Calculated properties

Compound	System	Method	Remark	Electronic adsorption energy ΔE_ads, exothermic negative [eV]
EtSH adsorbed on hydroxylated monoclinic HfO2(001), with 7.6 bridging OH per nm²	coverage 0.95 per nm², intact	RPA+rSE@PBEsol//r2SCAN+rVV10	not checked against measurements	-0.93